Calculated properties

wurtzite indium monoantimonide / r2SCAN+rVV10 / magnetic moment 0.00 μB per atom
ZnGa5Ge2N8 [P-42m] / r²SCAN / compression modulus 174 GPa